Simulation summary

Compound  Symmetry  Case  Method  n(589 nm) with excitonic effects
BeCdO2  I-42d  at 3 GPa  G0W0+BSE  2.125